r²SCAN gives CoNiPd14 (Amm2) a mean Bader basin volume (Co) of 11.2 Å³, a mean Bader basin volume (Ni) of 11.3 Å³ and a mean Bader basin volume (Pd) of 15.1 Å³. r²SCAN predicts that VCrSi₄ (C2/m, monoclinic) has a mean Bader basin volume (V) of 9.4 Å³, a mean Bader basin volume (Cr) of 10.2 Å³ and a mean Bader basin volume (Si) of 13.2 Å³. r²SCAN predicts that Ca₂CuGa₂ (C2/m, monoclinic) has a mean Bader basin volume (Ca) of 15.1 Å³, a mean Bader basin volume (Cu) of 21.3 Å³ and a mean Bader basin volume (Ga) of 29.3 Å³. r²SCAN predicts that CaIrF₆ (R3̄, rhombohedral) has a mean Bader basin volume (Ca) of 12.1 Å³, a mean Bader basin volume (Ir) of 12.1 Å³ and a mean Bader basin volume (F) of 15.8 Å³. r²SCAN gives Sc₂Rh₂Ga₃Al (Cm, monoclinic) a mean Bader basin volume (Sc) of 11.4 Å³, a mean Bader basin volume (Rh) of 23.9 Å³, a mean Bader basin volume (Ga) of 17.4 Å³ and a mean Bader basin volume (Al) of 10.0 Å³. r²SCAN gives MnFe5 (Amm2) a mean Bader basin volume (Mn) of 12.3 Å³ and a mean Bader basin volume (Fe) of 12.7 Å³. r²SCAN+rVV10 predicts that Rb2Ge3P3 (C2/m) has a mean Bader basin volume (Rb) of 28.7 Å³, a mean Bader basin volume (Ge) of 21.7 Å³ and a mean Bader basin volume (P) of 30.9 Å³. r²SCAN gives Pd₇Ga₃ (C2/m, monoclinic) a mean Bader basin volume (Pd) of 16.0 Å³ and a mean Bader basin volume (Ga) of 11.5 Å³. r²SCAN predicts that Sr₂Mg₂Ni₁₅ (R3̄m, rhombohedral) has a mean Bader basin volume (Sr) of 16.1 Å³, a mean Bader basin volume (Mg) of 5.3 Å³ and a mean Bader basin volume (Ni) of 14.1 Å³. r²SCAN+rVV10 gives C₁₅H₁₁F₃N₂O₂Pd (Cc, monoclinic) a mean Bader basin volume (N) of 14.9 Å³, a mean Bader basin volume (H) of 6.3 Å³, a mean Bader basin volume (Pd) of 19.2 Å³, a mean Bader basin volume (C) of 9.6 Å³, a mean Bader basin volume (O) of 16.4 Å³ and a mean Bader basin volume (F) of 15.8 Å³. r²SCAN gives ScWN3 (P21/m) a mean Bader basin volume (Sc) of 9.3 Å³, a mean Bader basin volume (W) of 11.3 Å³ and a mean Bader basin volume (N) of 16.3 Å³. r²SCAN predicts that Li5BiS4 (Immm) has a mean Bader basin volume (Li) of 3.9 Å³, a mean Bader basin volume (Bi) of 21.0 Å³ and a mean Bader basin volume (S) of 37.7 Å³. r²SCAN gives Sr6Al2Bi (Immm) a mean Bader basin volume (Sr) of 28.3 Å³, a mean Bader basin volume (Al) of 51.9 Å³ and a mean Bader basin volume (Bi) of 72.6 Å³. r²SCAN gives GdAl3 (R-3m) a mean Bader basin volume (Gd) of 18.6 Å³ and a mean Bader basin volume (Al) of 20.0 Å³. r²SCAN gives RhZn₂ (Pnma, orthorhombic) a mean Bader basin volume (Rh) of 17.2 Å³ and a mean Bader basin volume (Zn) of 11.7 Å³. r²SCAN+rVV10 gives Y₈GeAs₃Te₃ (R3̄m, rhombohedral) a mean Bader basin volume (Y) of 19.4 Å³, a mean Bader basin volume (Ge) of 34.6 Å³, a mean Bader basin volume (As) of 35.0 Å³ and a mean Bader basin volume (Te) of 41.2 Å³. r²SCAN+rVV10 predicts that Na₂ZrSb₂Se₆ (C2/m, monoclinic) has a mean Bader basin volume (Na) of 9.6 Å³, a mean Bader basin volume (Zr) of 13.8 Å³, a mean Bader basin volume (Sb) of 21.4 Å³ and a mean Bader basin volume (Se) of 35.5 Å³. r²SCAN+U predicts that Cu₅(SeO₃)₄Cl₂ (P2₁/c, monoclinic) has a mean Bader basin volume (Cu) of 10.9 Å³, a mean Bader basin volume (Se) of 15.6 Å³, a mean Bader basin volume (Cl) of 30.4 Å³ and a mean Bader basin volume (O) of 13.9 Å³. r²SCAN predicts that MgPd₃Pt₆ (P2₁/m, monoclinic) has a mean Bader basin volume (Mg) of 4.9 Å³, a mean Bader basin volume (Pd) of 14.0 Å³ and a mean Bader basin volume (Pt) of 17.4 Å³. r²SCAN gives BaCu₂F₈ (C2, monoclinic) a mean Bader basin volume (Ba) of 24.8 Å³, a mean Bader basin volume (Cu) of 8.5 Å³ and a mean Bader basin volume (F) of 15.0 Å³. r²SCAN gives Mg₃PdAg (Cmcm, orthorhombic) a mean Bader basin volume (Mg) of 7.5 Å³, a mean Bader basin volume (Pd) of 35.3 Å³ and a mean Bader basin volume (Ag) of 31.5 Å³. r²SCAN predicts that Ti₆RhGa₅ (Immm, orthorhombic) has a mean Bader basin volume (Ti) of 11.5 Å³, a mean Bader basin volume (Rh) of 21.5 Å³ and a mean Bader basin volume (Ga) of 18.8 Å³. r²SCAN+U gives Sc₂CrVO₆ (R3, rhombohedral) a mean Bader basin volume (Sc) of 8.5 Å³, a mean Bader basin volume (Cr) of 7.8 Å³, a mean Bader basin volume (V) of 7.9 Å³ and a mean Bader basin volume (O) of 12.4 Å³. r²SCAN+U predicts that Cs₂Cu₃SnF₁₂ (R3̄m, rhombohedral) has a mean Bader basin volume (Cs) of 37.9 Å³, a mean Bader basin volume (Cu) of 9.1 Å³, a mean Bader basin volume (Sn) of 9.3 Å³ and a mean Bader basin volume (F) of 15.1 Å³.